{"compound": "Al4Te2SeS", "space_group": "P3m1", "system": "-2% strain applied along the [1-100] axis", "method": "PBE+D3(BJ)", "calculated energy band gap [eV]": 0.64}
{"compound": "Rb2MnF4", "space_group": "I4/mmm", "method": "GGA-PBEsol", "volume [A^3/atom]": 17.4}
{"compound": "TaIrO4", "space_group": "Cmmm", "method": "GGA-PBE", "lowest optical phonon frequency at Γ (imaginary shown as negative) [cm-1]": 38.03}
{"compound": "Cr3Si-type Ti3Pt", "method": "GGA-PBEsol", "D(E) averaged from about 0.2 eV below to about 0.2 eV above E_F [states/eV per atom]": 1.236}
{"compound": "WSe3", "space_group": "P4/nmm", "method": "r2SCAN+rVV10", "stiffness matrix element C11 [GPa]": 79.11, "stiffness matrix element C12 [GPa]": 49.35, "stiffness matrix element C13 [GPa]": 7.81, "stiffness matrix element C33 [GPa]": 19.61, "stiffness matrix element C44 [GPa]": -0.28}
{"compound": "CeVO4", "space_group": "I41/amd", "system": "-0.8% biaxial strain in the (100) plane", "method": "GGA-PBE", "total magnetic moment per atom [Bohr magnetons per atom]": 0.17}
{"compound": "Ti4CoBi2", "space_group": "I4/mcm", "method": "GGA-PBE", "volume [A^3/atom]": 19.6}
{"compound": "gamma-P3N5", "system": "(001) plane strained biaxially by +2.4%", "method": "PBEsol+D3(BJ)", "conduction-band effective mass [m0]": 0.76}
{"compound": "InAlAsP", "space_group": "Pmm2", "method": "GGA-PBE", "volume [A^3/atom]": 25.2}
{"compound": "PbWS3Se", "space_group": "P3m1", "method": "rev-vdW-DF2", "crystal density [g cm⁻³]": 7.199, "mean distance to the closest neighbouring atom [angstrom]": 2.595, "unit-cell edge length a [angstrom]": 3.499, "c-axis length [angstrom]": 12.32, "average of the 6 shortest interatomic distances from the Pb site [angstrom]": 2.759}
{"compound": "Zr2VRu3Si3", "space_group": "Amm2", "system": "(001) plane strained biaxially by +1%", "method": "BLYP", "D(E) averaged from about 0.2 eV below to about 0.2 eV above E_F [states/eV per atom]": 0.612, "spin polarization P close to the Fermi level [%]": 22.60, "largest on-site spin moment [μ_B]": 0.983}
{"compound": "beta-pyrochlore RbOs2O6", "system": "+1.5% strain applied along the [001] axis", "method": "GGA-PBEsol", "D(E) averaged from about 0.4 eV below to about 0.4 eV above E_F [states/eV per atom]": 0.620, "ΔE vs. the undeformed cell [meV atom⁻¹]": 1.657, "axial stress under uniaxial loading (tensile positive) [GPa]": 2.635}
{"compound": "GeSi5", "space_group": "P3m1", "system": "(0001) plane strained biaxially by -1%", "method": "WC", "calculated smallest direct gap [eV]": 0.833}
{"compound": "WZrS4", "system": "ultrathin sheet, cell parameters taken from WMoS4", "method": "GGA-PBE", "WF [eV]": 5.34}
{"compound": "Sc2PbHfO6", "space_group": "P4/mmm", "method": "GGA-PBE", "conduction-band effective mass [m0]": 0.40}
{"compound": "Zr3CN2", "space_group": "C2/m", "system": "+3% strain applied along the [100] axis", "method": "rSCAN", "D(E) averaged from about 0.4 eV below to about 0.4 eV above E_F [states/eV per atom]": 0.289}
{"compound": "CsReN2F2", "space_group": "C2/c", "system": "-2% uniaxial strain along [100]", "method": "GGA-PBEsol", "ΔE vs. the undeformed cell [meV atom⁻¹]": 1.889, "axial stress under uniaxial loading (tensile positive) [GPa]": -1.377}
{"compound": "TiO2", "space_group": "P42/nmc", "method": "vdW-DF-cx", "lowest optical phonon frequency at Γ (imaginary shown as negative) [cm-1]": -103.2}
{"compound": "SnP3", "space_group": "R-3m", "system": "+4.5% strain applied along the [0001] axis", "method": "PET-OMat-S (machine-learned potential)", "lowest optical phonon frequency at Γ (imaginary shown as negative) [cm-1]": 72.60}
{"compound": "Hf2Ru2AsP", "space_group": "P-6", "method": "DFT-LDA", "formation enthalpy [eV/atom]": -1.00}
{"compound": "MgHgO2", "space_group": "P3m1", "method": "MACE-MPA-0 (machine-learned potential)", "formation enthalpy [eV/atom]": -1.48}
{"compound": "Cu2InSb", "space_group": "P4/mmm", "system": "cell parameters taken from Ag2InSb", "method": "GGA-PBEsol", "mean distance to the closest neighbouring atom [angstrom]": 3.059, "average of the 12 shortest interatomic distances from the Cu site [angstrom]": 3.085}
{"compound": "Al3Ga2P3Sb2", "space_group": "R3m", "method": "SevenNet-l3i5 (machine-learned potential)", "G_VRH [GPa]": 31.51, "aggregate Young's modulus Y (VRH) [GPa]": 81.01, "stiffness matrix element C11 [GPa]": 108.5, "stiffness matrix element C12 [GPa]": 42.40, "stiffness matrix element C13 [GPa]": 37.63, "stiffness matrix element C33 [GPa]": 113.6}
{"compound": "CoNiZnSn", "space_group": "P4mm", "system": "-1.2% biaxial strain in the (001) plane", "method": "GGA-PBEsol", "calculated energy band gap [eV]": 0.00}